DFT results

Nb$_{4}$N$_{5}$ (space group #87), point defect $\mathrm{Hf_{Nb}}$, 25% Hf by optB86b-vdW -> density of states within about 0.4 eV of the Fermi energy 0.228 states/eV per atom
YRuZn2 (space group I4/mmm), neutral Ru vacancy, 32-atom cell by optPBE-vdW -> density of states within about 0.4 eV of the Fermi energy 0.414 states/eV per atom
MgY2 (space group P4/mmm), Ca substituting for Y (13-fold site), 1 in 16 by optPBE-vdW -> density of states within about 0.4 eV of the Fermi energy 1.284 states/eV per atom
HfV$_{8}$W$_{3}$ (space group #156) by r²SCAN -> density of states within about 0.4 eV of the Fermi energy 0.643 states/eV per atom